Calculated properties

- SnSb2Te4 (R-3m), Tl substituting for Sn, 1 in 4: MACE-MPA-0 (machine-learned potential) (remark: doubtful: it includes the strain energy of another functional's geometry) substitution energy 0.10 eV
- Ga2B4As3Sb3 (P3m1, #156), point defect Si_B (site 3 of 4), substituted fraction x = 1/12: SCAN (remark: doubtful: it includes the strain energy of another functional's geometry) substitution energy 1.14 eV
- Li2O (Fm-3m), Hf substituting for Li, 1 in 32: SCAN+rVV10 (remark: doubtful: it includes the strain energy of another functional's geometry) substitution energy 6.83 eV
- cadmium aluminum bismuth oxide (Cd2AlBiO6) (R3, #146), point defect Zn_Cd (site 2 of 2), substituted fraction x = 1/8: r²SCAN substitution energy -0.13 eV
- Pd3AgSe6 (R3), Te substituting for Se (site 1 of 2), 1 in 24: GGA-PBEsol substitution energy 0.04 eV
- Zn5Cd3S5Se3 (Cm, #8), point defect P_Se (next to 2 Cd and 2 Zn), substituted fraction x = 1/6: HSE substitution energy 2.39 eV
- strontium nickel zinc phosphide (Sr2NiZn2P3) (P63/mmc, #194), point defect Au_Zn, substituted fraction x = 1/12: PET-OMat-S (machine-learned potential) substitution energy 0.89 eV
- θ-TaN, point defect As_Ta, substituted fraction x = 1/18: r2SCAN+SOC (remark: doubtful: it includes the strain energy of another functional's geometry) substitution energy 5.57 eV
- TiNbAl2 intermetallic (I-4m2, #119), point defect Ge_Al (site 1 of 2), substituted fraction x = 1/18: GGA-PBEsol substitution energy -0.35 eV
- Zn3Hg4Se2Te5 (Cm, #8), point defect Ga_Hg (site 3 of 4), substituted fraction x = 1/12: PET-OMat-S (machine-learned potential) substitution energy -0.52 eV
- SrIrZn2 (R3m), Ba substituting for Sr, 1 in 8: r2SCAN+SOC (remark: doubtful: it includes the strain energy of another functional's geometry) substitution energy 0.06 eV
- lutetium copper lead selenide (LuCuPbSe3) (Cmcm, #63), point defect Cd_Lu, substituted fraction x = 1/6: PET-OMat-S (machine-learned potential) substitution energy 3.81 eV
- GeSi11 (R3, #146), point defect As_Ge, substituted fraction x = 1/4: MACE-MPA-0 (machine-learned potential) substitution energy 0.08 eV
- Hf4PdGa intermetallic (P4/mcc, #124), point defect Ag_Pd, substituted fraction x = 1/4: HSE (remark: doubtful: it includes the strain energy of another functional's geometry) substitution energy 2.01 eV
- WC-type ZrTe, point defect I_Te, substituted fraction x = 1/18: GGA-PBEsol substitution energy 1.07 eV
- NiGa4Al intermetallic (I4/mcm, #140), point defect Zn_Ga, substituted fraction x = 1/16: PET-MAD-S 1.6 (machine-learned potential) substitution energy 0.03 eV